DFT results

Compound & System & Method & Remark & Mean static electronic polarisability [Å³] \\
\hline
gaseous Ru(C6H6)(C4H6) & name: (benzene)(butadiene)ruthenium & ωB97M-V without VV10//ωB97X-D3(BJ) & not checked against measurements & 21.0 \\
gaseous MgMe & name: methylmagnesium & ωB97M-V without VV10//ωB97X-D3(BJ) & not checked against measurements & 11.5 \\
gaseous GeMe3(SiMe3) & name: trimethyl(trimethylsilyl)germane & ωB97M-V without VV10//ωB97X-D3(BJ) & not checked against measurements & 20.3 \\
gaseous Nb(O)Me2 & name: dimethyloxoniobium & ωB97M-V without VV10//ωB97X-D3(BJ) & not checked against measurements & 11.7 \\
gaseous Si(OMe)3(OiPr) & name: isopropoxytrimethoxysilane & ωB97M-V without VV10//ωB97X-D3(BJ) & not checked against measurements & 16.8 \\
gaseous RuMe & name: methylruthenium & ωB97M-V without VV10//ωB97X-D3(BJ) & not checked against measurements & 9.22 \\
gaseous SnMe2(tBu) & name: (tert-butyl)dimethyltin & ωB97M-V without VV10//ωB97X-D3(BJ) & not checked against measurements & 18.6 \\
gaseous FeI2 & name: iron diiodide & ωB97M-V without VV10//ωB97X-D3(BJ) & not checked against measurements & 15.0 \\
gaseous ZrCl2(OEt) & name: dichloro(ethoxo)zirconium & ωB97M-V without VV10//ωB97X-D3(BJ) & not checked against measurements & 15.6 \\
gaseous TiCl3(OAc) & name: (acetato)trichlorotitanium & ωB97M-V without VV10//ωB97X-D3(BJ) & not checked against measurements & 16.3 \\
gaseous Nb(NtBu) & name: (tert-butylimido)niobium & ωB97M-V without VV10//ωB97X-D3(BJ) & not checked against measurements & 24.1 \\
gaseous Ga(NMe2)3 & name: tris(dimethylamido)gallium & ωB97M-V without VV10//ωB97X-D3(BJ) & not checked against measurements & 19.9 \\
gaseous SeCl(SH) & name: chloro(sulfanyl)selenium & ωB97M-V without VV10//ωB97X-D3(BJ) & not checked against measurements & 9.81 \\
gaseous Pt(CO)2(OH2) & name: aquadicarbonylplatinum & ωB97M-V without VV10//ωB97X-D3(BJ) & not checked against measurements & 11.5 \\
gaseous ScF & name: scandium monofluoride & ωB97M-V without VV10//ωB97X-D3(BJ) & not checked against measurements; spin-contaminated & 13.6 \\
gaseous HCHO & name: formaldehyde & ωB97M-V without VV10//ωB97X-D3(BJ) & not checked against measurements & 2.64 \\
gaseous Se(SiMe3) & name: (trimethylsilyl)selenium & ωB97M-V without VV10//ωB97X-D3(BJ) & not checked against measurements & 13.9 \\
gaseous BCl2(PH3) & name: dichloro(phosphine)boron & ωB97M-V without VV10//ωB97X-D3(BJ) & not checked against measurements & 11.4 \\
gaseous GaCl3(OH2) & name: aquatrichlorogallium & ωB97M-V without VV10//ωB97X-D3(BJ) & not checked against measurements & 11.4 \\
gaseous YCl2I & name: dichloroiodoyttrium & ωB97M-V without VV10//ωB97X-D3(BJ) & not checked against measurements & 15.1 \\
gaseous AlBr3(thf) & name: tribromo(tetrahydrofuran)aluminium & ωB97M-V without VV10//ωB97X-D3(BJ) & not checked against measurements & 20.2 \\
gaseous GeH2Ph & name: dihydrido(phenyl)germanium & ωB97M-V without VV10//ωB97X-D3(BJ) & not checked against measurements & 16.1 \\
gaseous TiF(NMe2) & name: (dimethylamido)fluorotitanium & ωB97M-V without VV10//ωB97X-D3(BJ) & not checked against measurements & 13.4 \\
gaseous Sc(SiMe3)Cl2 & name: dichloro(trimethylsilyl)scandium & ωB97M-V without VV10//ωB97X-D3(BJ) & not checked against measurements & 20.4 \\